DFT results

reduced-density amorphous InGaZnO₄ (ρ = 5.53 g cm⁻³), O atom (bonded to 1 In, 1 Ga and 2 Zn; 3.33 Å from the defect) at interstitial H (charge -1; as H on metal; nearest metals Zn at 1.6 Å, Zn at 1.7 Å, In at 3.2 Å, In at 3.4 Å and Zn at 3.4 Å) / DFT (r2SCAN) (remark: such values missed their lab check; a learned potential made the glass; usually not the lowest form at this charge) / ¹⁷O quadrupolar coupling constant C_Q 1.35 MHz / EFG asymmetry parameter η 0.27